Computed values

With r2SCAN+rVV10, we obtain for polar orthorhombic (Pca2_1) HfO2, W on 6.25% of cation sites, compensating cation vacancies on 3.12% of cation sites (mechanically free, single Hf29W2O64 SQS, monodomain, long axis as 1, polarization as 3, sign of P taken from the fluorite reference) (remark: not checked against measurements) an elastic modulus C44 of 89 GPa, an elastic modulus C55 of 90 GPa and an elastic modulus C66 of 130 GPa.

With r2SCAN on r2SCAN+rVV10 geometries, we obtain for the reaction Ti-O + H2O → Ti-OH + H-O of one molecule with one Ti-O bond in TiO2 (amorphous) (for one 1.82 Å Ti–O bond selected for low product energy, attacked Ti coordinated by 5 O, leaving O by 2 Ti, Ti–O–Ti angle 146°) (remark: barely checked against measurements; a learned potential made the glass; other bonds change too; probably about 0.2 eV too low, to judge by coupled cluster on molecules; the search is unsure in glasses with a metal; the attacked bond doesn't fully break) an energy of the activated complex relative to the free gas and the bare glass of 0.87 eV and a ΔE‡ relative to the molecule's lowest minimum beside the bond of 0.36 eV.

Calculations on the aqueous conversion of [Cd(H2O2)(OH)2(H2O)2] (distorted square pyramidal, singlet, ligand bound by 1 OH, protonated at O and coordinated O) to [Cd(HO2)(OH)(H2O)2] (tetrahedral, singlet, ligand bound by 1 O, protonated at O) (balanced by liquid water; ligand, in any protonation state: peroxide) with r2SCAN-D4/SMD//B3LYP-D4 with no outer waters (remark: not checked against measurements) yield a ΔG° at 25 °C of 5.4 kJ/mol.

With rev-vdW-DF2, we obtain for the reaction SiH(CH3)2* → Si(CH3)2* + H* on Cu(111) (remark: this method missed its lab check) a reaction barrier measured from the adsorbed reactant of 0.34 eV.

Calculations on gaseous GeH2(C2H4) (name: (ethylene)dihydridogermanium) with ωB97M-V without VV10//ωB97X-D3(BJ) yield a dipole moment μ of 2.05 D.

Calculations on the Si surface vacancy on MnP-structured PdSi(011) with Si termination (most stable bulk-truncated termination) with r2SCAN + transition-state theory with r2SCAN vibrations (remark: this method missed its lab check on pure metals' adatoms; this ideal face wouldn't be stable in equilibrium) yield a log10 of the defect diffusivity perpendicular to [100] in cm²/s at 300 °C of -12.5, a log₁₀ δD (surface mass transport, cm³/s, 100 °C, across [100], stoichiometric) of -30.7, a log₁₀ δD (surface mass transport, cm³/s, 300 °C, across [100], stoichiometric) of -23.6 and a log₁₀ δD (surface mass transport, cm³/s, 400 °C, across [100], stoichiometric) of -21.6.

With CCSD(T)//ωB97X-D3(BJ), we obtain for the gas-phase dissociative ionization e⁻ + BH(OtBu) → BH⁺ + OtBu + 2 e⁻ (remark: not checked against measurements) a 0 K thermochemical threshold energy of 14.85 eV.

Calculations on a Sn dopant on a W site in 2H-S2W (P63/mmc, #194) (under the most favourable growth conditions for the dopant, Δμ_Sn = -0.52 eV and Δμ_W = -1.7 eV relative to the elemental phases) with r2SCAN+rVV10 with HSE06 band edges (remark: a lower state may be missing; not checked against measurements) yield a formation energy at the VBM for charge state +1 of 4.18 eV and a formation energy at the VBM for charge state 0 of 4.08 eV.

With r²SCAN, we obtain for Ta in hcp Ru at the symmetric tilt grain boundary with boundary plane (11-21) and rotation axis [1-100] (lowest-energy site, one solute atom per 0.84 nm²) a solute-to-nearest-Ru distance for the Ta solute of 2.59 Å, a Q_Bader(Ta solute) of 1.40 e and a Voronoi atomic volume of segregated Ta of 14.3 Å3.

With HSE06, we obtain for Al0.75Sc0.25N:P (wurtzite, 4.17% of anion sites substituted) (unstressed single-domain crystal, disorder represented by a single Al36Sc12P2N46 quasirandom cell) (remark: not checked against measurements) a piezoelectric constant e33 of 2.04 C m⁻², a piezoelectric constant e31 of -0.62 C m⁻², a piezoelectric constant e15 of -0.24 C m⁻² and an effective piezoelectric stress coefficient e31,f of a clamped film of -1.55 C m⁻².

Calculations on Y in place of Hf at the 180° domain wall on (100) in polar orthorhombic (Pca21) HfO2 (with the tetragonal pattern kept and the polar layers in register, charge -1, defect at (0.5, 0, 0.5) of the non-polar parent's cell, one defect per 51 Å² of wall) with r2SCAN+rVV10 yield a minimum bond length at Y in the minimum-energy configuration at the domain wall of 2.15 Å, a Bader partial charge of the yttrium atom at its most favorable site at the domain wall of 2.25 e, a shortest Y bond length in the preferred domain of 2.14 Å and a Bader charge on Y in the energetically favored domain of 2.24 e.

With PBE0-D3(BJ)//ωB97X-D3(BJ), we obtain for the gas-phase dipolar dissociation e⁻ + In(NH2) → In⁺ + NH2⁻ + e⁻ (remark: not checked against measurements) a 0 K thermochemical threshold energy of 8.23 eV.

Calculations on an N atom (bonded to 4 Si at 1.82 to 1.94 Å; 4.4 Å into the amorphous Si3N4 from the interface) in a stack of a-Al2O3 on a-Si3N4 with r2SCAN ΔSCF on HSE06 geometries (remark: atoms' shifts narrowly missed their lab check; one small model of the interface) yield a ΔEB(N 1s) referenced to the average line position inside the a-Si3N4 layer of 0.76 eV.

Calculations on wurtzite ZnO with Mg on 25% of the cation sites (stress-free, one quasi-random Zn36Mg12O48 cell, uniform polarization reversal through the layered hexagonal structure) with LDA (remark: the same calculation in r2SCAN+rVV10 missed its lab check; real films switch at far lower fields) yield an intrinsic Ec from the steepest slope of the path (forward) of 14.5 MV/cm and a backward-switching intrinsic Ec, from the steepest gradient of the energy–polarization path of 14.6 MV/cm.

With r2SCAN+rVV10, we obtain for NO adsorbed on bare bixbyite Y2O3(111) (coverage 0.52 per nm², intact) a closest bonding distance of adsorbate N to surface Y of 2.52 Å and a largest N-O bond length change upon adsorption of 0.012 Å.

With r2SCAN+rVV10, we obtain for a C atom (in C4H10AlO; bonded to 3 H and C; one of 2 alike) of the adsorbed product of the step N-H* + AlMe2(OiPr) → N-AlMe(OiPr)* + CH4 on AlN(10-10), with one NH2 on each top Al and one H on each top N (coverage 1.08 per nm²) (remark: the product may have lower forms) a C-H bond distance of 1.09 Å, a C-C bond distance of 1.52 Å and a height above the topmost non-hydrogen atom of the adsorbate-free surface of 2.3 Å.